{"compound": "IrCo2", "space_group": "#8", "system": "isolated Mn solute atom", "method": "r²SCAN", "enthalpy of solution of Mn [eV]": -0.49, "heat of solution of manganese at its solubility limit [eV]": 0.66, "lattice volume change per dissolved manganese atom [Å3]": 1.7}
{"compound": "Co8Fe", "space_group": "#139", "system": "isolated Mn solute atom", "method": "r²SCAN", "enthalpy of solution of Mn [eV]": -0.43, "heat of solution of manganese at its solubility limit [eV]": 0.16, "lattice volume change per dissolved manganese atom [Å3]": 2.1}
{"compound": "tetragonal Cr2B", "system": "isolated Mn solute atom", "method": "r²SCAN", "enthalpy of solution of Mn [eV]": -0.03, "heat of solution of manganese at its solubility limit [eV]": 0.06, "lattice volume change per dissolved manganese atom [Å3]": 0.6}
{"compound": "Zr4AlC3", "space_group": "P63/mmc", "system": "dilute Mn solute", "method": "r²SCAN", "enthalpy of solution of Mn [eV]": 0.92, "heat of solution of manganese at its solubility limit [eV]": 1.11, "lattice volume change per dissolved manganese atom [Å3]": 2.4}
{"compound": "Ta4Nb2C5", "space_group": "C2/m", "system": "dilute Mn solute", "method": "r²SCAN", "enthalpy of solution of Mn [eV]": 0.80, "heat of solution of manganese at its solubility limit [eV]": 0.80, "lattice volume change per dissolved manganese atom [Å3]": -0.6}
{"compound": "TiZrN2", "space_group": "#166", "system": "isolated Mn solute atom", "method": "r²SCAN", "enthalpy of solution of Mn [eV]": -0.52, "heat of solution of manganese at its solubility limit [eV]": -0.21, "lattice volume change per dissolved manganese atom [Å3]": -2.8}
{"compound": "Ni3CoSi4", "space_group": "#6", "system": "isolated Mn solute atom", "method": "r²SCAN", "enthalpy of solution of Mn [eV]": 0.05, "heat of solution of manganese at its solubility limit [eV]": 0.68, "lattice volume change per dissolved manganese atom [Å3]": 2.3}
{"compound": "Hf3N", "space_group": "#167", "system": "isolated Mn solute atom", "method": "r²SCAN", "enthalpy of solution of Mn [eV]": 1.25, "heat of solution of manganese at its solubility limit [eV]": 1.51, "lattice volume change per dissolved manganese atom [Å3]": -5.7}
{"compound": "Hf4ScN4", "space_group": "#87", "system": "isolated Mn solute atom", "method": "r²SCAN", "enthalpy of solution of Mn [eV]": 1.16, "heat of solution of manganese at its solubility limit [eV]": 1.26, "lattice volume change per dissolved manganese atom [Å3]": -2.3}
{"compound": "Zr3C2", "space_group": "#166", "system": "isolated Mn solute atom", "method": "r²SCAN", "enthalpy of solution of Mn [eV]": 1.41, "heat of solution of manganese at its solubility limit [eV]": 1.61, "lattice volume change per dissolved manganese atom [Å3]": -4.9}
{"compound": "Hf4TaN4", "space_group": "I4/m", "system": "dilute Mn solute", "method": "r²SCAN", "enthalpy of solution of Mn [eV]": 1.20, "heat of solution of manganese at its solubility limit [eV]": 1.47, "lattice volume change per dissolved manganese atom [Å3]": -0.5}
{"compound": "Nb3Ga2", "space_group": "P4/mbm", "system": "dilute Mn solute", "method": "r²SCAN", "enthalpy of solution of Mn [eV]": 0.32, "heat of solution of manganese at its solubility limit [eV]": 0.48, "lattice volume change per dissolved manganese atom [Å3]": -1.7, "solute–vacancy binding energy of manganese [eV]": 0.44}
{"compound": "InHf4N", "space_group": "#10", "system": "isolated Mn solute atom", "method": "r²SCAN", "enthalpy of solution of Mn [eV]": 0.30, "heat of solution of manganese at its solubility limit [eV]": 0.57, "lattice volume change per dissolved manganese atom [Å3]": -3.5}
{"compound": "Zr3Sc2N4", "space_group": "#164", "system": "isolated Mn solute atom", "method": "r²SCAN", "enthalpy of solution of Mn [eV]": 1.08, "heat of solution of manganese at its solubility limit [eV]": 1.25, "lattice volume change per dissolved manganese atom [Å3]": -5.8}
{"compound": "TiAlN2", "space_group": "#166", "system": "isolated Mn solute atom", "method": "LDA", "enthalpy of solution of Mn [eV]": -0.39, "heat of solution of manganese at its solubility limit [eV]": -0.05, "lattice volume change per dissolved manganese atom [Å3]": -1.6}